| Crystal | Symmetry | System | Theory | Remark | Result | experimental value |
|---|---|---|---|---|---|---|
| magnesium cadmium telluride (MgCdTe2) | P3m1 | - | DFT-PBE | - | volume per atom 35.4 Å^3/atom | - |
| Pr-Cu-Al compound PrCuAl3 | I4mm | (100) face, film 4.2 angstroms in thickness | DFT-PBEsol | - | net spin moment 0.45 μ_B/atom | - |
| Al | Fm-3m | (111) surface, 7.0 Å film | WC | - | vacuum work function 3.93 eV | work function = 4.3 eV (single crystal, (111) face) |
| titanium disulfide | P-3m1 | sheet, thickness 1 layer | PBE+D3(BJ) | - | E_form -1.32 eV atom⁻¹ | - |
| MnRh | Pm-3m | (110) surface, 16.9 Å film | DFT-PBEsol | - | net spin moment 2.04 μ_B/atom | - |
| hafnium zirconium nitride (HfZr2N2) | P2/m | - | DFT-r2SCAN | - | calculated energy band gap 0.00 eV | - |
| α-lithium gallate | - | (11-20) face, film 8.7 angstroms in thickness | HSE06@PBE | - | electron affinity (EA) 2.98 eV | - |
| rock salt niobium carbide | - | - | WC | - | DOS near EF (about ±0.2 eV) 0.361 states/eV per atom; average Fermi velocity 8.168 10⁵ m/s | - |
| LaScGe | I4/mmm | (100) surface, 6.5 Å film | DFT-PBEsol | - | γ_surf 1.27 J/m² | - |
| Bi2Sb2S3Te2Se | Cm | sheet, 1 layer | PBE+D3(BJ) | doubtful | hole effective mass mh* harmonically averaged over directions 0.266 mₑ | - |
| GeSiO4 | C2221 | - | MACE-MPA-0 (machine-learned potential) | - | volume per atom 15.7 Å^3/atom | - |
| Au-Cu-Sn compound Au2CuSn3 | R-3c | (11-20) face, film 3.7 angstroms in thickness | DFT-PBE | - | vacuum work function 4.15 eV | - |
| gallium aluminum arsenide (Ga2AlAs3) | Imm2 | Si incorporated on the Ga sublattice (Si(Ga)), 1/10 substitution | MACE-MPA-0 (machine-learned potential) | - | substitution energy E_sub 0.78 eV | - |
| zirconium titanium hydride (ZrTi2H3) | Ama2 | neutral Ti-on-Zr antisite (Ti(Zr)), calculated in a cell of 24 atoms | DFT-PBE | - | DOS near EF (about ±0.4 eV) 0.665 states/eV per atom | - |
| indium gallium phosphide (In2Ga3P5) | R3m | (11-20) face, film 7.9 angstroms in thickness | rSCAN | doubtful: it includes the strain energy of another functional's geometry | γ_surf 0.73 J/m² | - |
| Ag2Cr3Se4S2Te | P3 | - | MACE-MPA-0 (machine-learned potential) | - | E_form -0.33 eV atom⁻¹ | - |
| lithium iron arsenide | P4/nmm | (100) face, film 5.7 angstroms in thickness | DFT-PBEsol | - | net spin moment 0.54 μ_B/atom | - |
| CaCdAsBr | P-6m2 | (11-20) face, film 7.2 angstroms in thickness | DFT-HSE06 | - | electron affinity (EA) 2.51 eV | - |
| InGaAsSb | P3m1 | (11-20) face, film 10.7 angstroms in thickness | DFT-r2SCAN | - | calculated smallest direct gap 1.140 eV | - |
| α-tin monoxide | - | sheet, 3-layer stack | optB88-vdW | - | cleavage energy 0.39 J/m² | - |
| HgZnSSe | R3m | - | Stillinger-Weber (force field) | - | Voigt–Reuss–Hill shear modulus 28.27 GPa; Hill-averaged Young's modulus 74.82 GPa; elastic stiffness constant C11 110.9 GPa; elastic stiffness constant C12 51.19 GPa; elastic stiffness constant C13 48.56 GPa; elastic stiffness constant C33 117.2 GPa | - |
| strontium sulfide | - | (001) film, thickness ≈ 12 Å, Ba substituted for the outermost Sr | DFT-PBE | - | mean distance to the closest neighbouring atom 3.028 Å; thickness between the outermost atoms 9.288 Å; dNN between a substituted site and the rest of the film 3.031 Å | - |
| Sb4SeSTe4 | Pm | sheet, thickness 1 layer | optB88-vdW | doubtful | electron affinity (EA) 4.64 eV | - |
| titanium niobium molybdenum nitride (Ti2NbMoN4) | P-3m1 | neutral Mo vacancy (V(Mo)), 32-atom host supercell, chemical potentials taken from the elemental phases | DFT-r2SCAN | - | defect formation enthalpy ΔHf 2.50 eV | - |
| lithium cobalt arsenide (LiCoAs) | P4/nmm | (100) face, film 5.6 angstroms in thickness | DFT-PBE | - | DOS near EF (about ±0.2 eV) 0.638 states/eV per atom; spin polarisation near the Fermi level -31.86 %; maximum site-projected spin moment 0.484 Bohr magnetons | - |
| zinc blende SiGe | F-43m | (110) face, film thickness: 3.9 Å, termination: H | HSE06@PBE | - | calculated energy band gap 2.86 eV | Si0.5Ge0.5 (alloy, amorphous): optical gap = 1.43 eV (film, hydrogenated a-Si,Ge:H, about 50 at.% Ge, magnetron sputtered, Tauc plot) |
| titanium tantalum silicide (TiTaSi4) | F222 | Ge incorporated on the Si sublattice (Ge(Si)) (14-fold site), 1/24 substitution | DFT-PBEsol | - | substitution energy E_sub 0.43 eV | - |
| Ta3Nb3C5N | C2 | - | PET-OMat-S (machine-learned potential) | - | bulk elastic modulus 262 GPa | - |
| Cd2HgS2Te | P3m1 | (11-20) face, film 8.6 angstroms in thickness | PW91 | doubtful: it includes the strain energy of another functional's geometry | γ_surf 0.17 J/m² | - |
| tantalum niobium tungsten silicide (TaNbWSi6) | P2 | - | DFT-PBE | - | DOS near EF (about ±0.4 eV) 0.294 states/eV per atom | - |
| Li3MnO2F2 | Cmmm | Pt incorporated on the Mn sublattice (Pt(Mn)), 1/4 substitution | PBE+U | - | net spin magnetisation per cell 3 Bohr magnetons; maximum site-projected spin moment 3.836 Bohr magnetons | - |
| BaCu2As2 | I4/mmm | (101) surface, 11.8 Å film | optB88-vdW | - | vacuum work function 4.56 eV | - |